Task: estimate the r²SCAN+SOC result for GaAl$_3$P$_2$Bi$_2$ (space group R3m) (-0.75% equibiaxial strain in (0001)).
Answer: V/N 25.6 Å3/atom